{"formula": "tetragonal Co₂BaSb₂", "sg": "I4/mmm", "xc": "TM", "average volume per atom [Å3/atom]": 21.8}